Computed values

According to r2SCAN shifted to the HSE06 gap, orthorhombic Er2 S4 Zn1 (Pnma) (remark: 4f levels left out) has a direct-transition absorption onset at α = 1 × 10⁴ cm⁻¹ of 3.81 eV, a calculated onset–gap separation (E_onset − E_gap) of 0.46 eV, a direct-transition absorption onset at α = 10 × 10⁴ cm⁻¹ of 4.25 eV, a 589 nm absorption coefficient due to k-conserving transitions of 0.00 per μm and a photovoltaic efficiency limit of a 0.5 μm film from direct optical transitions of 0.6 %.
According to r2SCAN+U shifted to the HSE06 gap, monoclinic F6 Mo1 Na3 (P2₁/c) has a direct-transition absorption onset at α = 1 × 10⁴ cm⁻¹ of 7.84 eV, a calculated onset–gap separation (E_onset − E_gap) of 3.39 eV, a direct-transition absorption onset at α = 10 × 10⁴ cm⁻¹ of 8.36 eV, a 589 nm absorption coefficient due to k-conserving transitions of 0.00 per μm and a photovoltaic efficiency limit of a 0.5 μm film from direct optical transitions of 0.0 %.
According to r2SCAN+rVV10 shifted to the HSE06 gap, triclinic C₁₃H₁₀ClNO (P1̄) has a direct-transition absorption onset at α = 1 × 10⁴ cm⁻¹ of 4.02 eV, a calculated onset–gap separation (E_onset − E_gap) of 0.02 eV, a direct-transition absorption onset at α = 10 × 10⁴ cm⁻¹ of 4.10 eV, a 589 nm absorption coefficient due to k-conserving transitions of 0.00 per μm and a photovoltaic efficiency limit of a 0.5 μm film from direct optical transitions of 0.0 %.
According to r2SCAN shifted to the HSE06 gap, rhombohedral Ba2 Bi1 O6 Sm1 (R3̄) (remark: 4f levels left out) has a direct-transition absorption onset at α = 1 × 10⁴ cm⁻¹ of 4.16 eV, a calculated onset–gap separation (E_onset − E_gap) of 0.45 eV, a direct-transition absorption onset at α = 10 × 10⁴ cm⁻¹ of 4.42 eV, a 589 nm absorption coefficient due to k-conserving transitions of 0.00 per μm and a photovoltaic efficiency limit of a 0.5 μm film from direct optical transitions of 0.1 %.